First-principles data

| Formula | Space group | System | Theory | VBM depth below vacuum [eV] |
|---|---|---|---|---|
| Al6As5P | P31m | (10-10) facet, thickness t = 18.1 Å | r²SCAN+D3(BJ)-ATM | 5.63 |